{"compound": "BaZnAl2", "space_group": "R-3m", "system": "(11-20) surface, 6.5 Å film", "method": "r2SCAN+D3(BJ)-ATM", "computed band gap [eV]": 0.0}
{"compound": "orthorhombic Ni2SnSb", "space_group": "Pmmn, #59", "system": "As_Sb defect, site fraction 1/8", "method": "DFT-HSE06", "substitutional energy [eV]": 0.1}
{"compound": "tetragonal Y2Pt2Bi", "space_group": "P4/mbm, #127", "method": "DFT-PBEsol", "Voigt–Reuss–Hill shear modulus [GPa]": 37.14, "E_Hill [GPa]": 99.49, "C11 [GPa]": 150.9, "C12 [GPa]": 85.57, "C13 [GPa]": 81.17, "C33 [GPa]": 134.5}
{"compound": "cubic MgHg3Se4", "space_group": "P-43m, #215", "system": "I_Se defect, site fraction 1/16", "method": "DFT-HSE06", "computed widest DOS gap near the Fermi level E_F [eV]": 0.696, "computed electronic gap between occupied and empty levels [eV]": 0.000}
{"compound": "trigonal YScSb2", "space_group": "P-3m1, #164", "method": "DFT-HSE06", "remark": "doubtful: it includes the strain energy of another functional's geometry", "heat of formation [eV per atom]": -1.2}
{"compound": "orthorhombic Mg2Ag5Cu", "space_group": "Pbam, #55", "method": "AM05", "density of states within about 0.4 eV of the Fermi energy [states/eV per atom]": 0.284}
{"compound": "At2Br", "space_group": "C2", "system": "sheet, 2 layers", "method": "TASK", "valence band maximum below the vacuum level [eV]": 6.2}
{"compound": "LaAgAsF", "system": "(100)-oriented film, about 8 Å thick, orientation given in the ordered crystal's axes, with hydrogen in place of the outermost fluorine", "method": "WC", "WF [eV]": 3.6}